binary-encounter-Bethe (BEB) theory on Hartree-Fock orbitals with an ωB97M-V threshold gives gaseous Zn(NHtBu) (name: (tert-butylamido)zinc) (remark: this method missed its lab check) a peak electron-impact total ionization cross section (TICS) of 16.0 Å². binary-encounter-Bethe (BEB) theory on G0W0 levels//ωB97X-D3(BJ) gives gaseous Ru(EtCp)2 (name: bis(ethylcyclopentadienyl)ruthenium) (remark: not checked against measurements) a peak electron-impact total ionization cross section (TICS) of 44.3 Å² and a position of the maximum in the electron ionisation cross-section of 70 eV. binary-encounter-Bethe (BEB) theory on Hartree-Fock orbitals with an ωB97M-V threshold gives gaseous AlEt3 (name: triethylaluminium) (remark: this method missed its lab check) a peak electron-impact total ionization cross section (TICS) of 20.5 Å². binary-encounter-Bethe (BEB) theory on G0W0 levels//ωB97X-D3(BJ) predicts that gaseous TiCl2(NH3) (name: amminedichlorotitanium) (remark: not checked against measurements) has a peak electron-impact total ionization cross section (TICS) of 14.8 Å² and a position of the maximum in the electron ionisation cross-section of 69 eV.